Crystal & Space group & Case & Theory & Remark & Result \\
\hline
orthorhombic perovskite ScAlO$_{3}$ & - & lithium atom occupying a scandium lattice site, on 1 of 8 sublattice sites & TM & doubtful: the moment doesn't fit the electron count, so bands are partly filled on this k-mesh & total magnetization of the cell 1.634 Bohr magnetons; maximum site-projected spin moment 0.348 Bohr magnetons \\
C15 TiCo$_{2}$ & Fd$\bar{3}$m & calcium atom occupying a titanium lattice site, on 1 of 8 sublattice sites & PBEsol & - & electronic DOS in a window of about ±0.4 eV centered on the Fermi energy 1.352 states/eV per atom \\
MgYAuCu & F-43m & (110) surface, 9.5 Å film & PBEsol & - & specific surface energy 1.14 J m⁻² \\
B2 PdCu & Pm-3m & Al substituting for Cu, 1 in 16 & r2SCAN & - & lattice parameter a 2.982 Å; ⟨d$_{NN}$⟩ (dopant site, 8-fold coordination) 2.553 Å; volume change per atom 0.185 % \\
(100)-oriented tetragonal FeTi$_{2}$Si$_{2}$ surface & P4/mbm & d$_{slab}$ = 12.0 Å & rev-vdW-DF2 & doubtful: it includes the strain energy of another functional's geometry & specific surface energy 2.59 J m⁻² \\
rock-salt InP & - & tungsten atom occupying an indium lattice site, dopant: W, 25% & PBEsol & - & electronic DOS in a window of about ±0.4 eV centered on the Fermi energy 0.579 states/eV per atom \\
CaAs2 & Pnma & (010) surface, 5.7 Å film & HSE06 & - & calculated bandgap 0.00 eV \\
(11$\bar{2}$0)-oriented rhombohedral Sc$_{2}$InS surface & R3m & d$_{slab}$ = 5.3 Å & PBEsol & - & specific surface energy 1.19 J m⁻² \\
Sn$_{2}$HfF$_{8}$ & - & gallium atom occupying a tin lattice site in a sheet, on 1 of 8 sublattice sites & PBEsol & - & calculated HOMO-LUMO gap 1.086 eV \\
(110)-oriented B1 ScSe surface & - & d$_{slab}$ = 15.3 Å & HSE06 & - & electronic DOS in a window of about ±0.2 eV centered on the Fermi energy 0.504 states/eV per atom \\
(100)-oriented tetragonal RbNa$_{2}$TaSe$_{4}$ surface & I$\bar{4}$2m & d$_{slab}$ = 7.5 Å & PET-MAD-S 1.6 (machine-learned potential) & - & specific surface energy 0.20 J m⁻² \\
orthorhombic BaLa$_{3}$Sr$_{4}$Zn$_{2}$ & Amm2 & - & r2SCAN & - & mean La–neighbor distance (13 nearest neighbors) 3.811 Å \\